DFT results

DFT (r2SCAN) predicts that hexagonal AgZn₃ in P-6m2 has a volume of 15.0 Å³/atom.